Compound, Symmetry, Case, Method, Result
BaMgLa2O5, Immm, "Cs substituting for Ba, 1 in 5", PET-OMAD-S (machine-learned potential), substitution energy 2.71 eV
P₄N₆O, Pnnm, -, BLYP, calculated band gap Eg 4.63 eV
beta-Ti3Au, Pm-3n, "Co substituting for Au, 12.5% Co", GGA-PBEsol, DOS near EF (about ±0.4 eV) 1.130 states/eV per atom
lithium copper oxide (Li₅CuO₄), P1̄, -, GGA-PBEsol, formation energy from the elements -1.57 eV atom⁻¹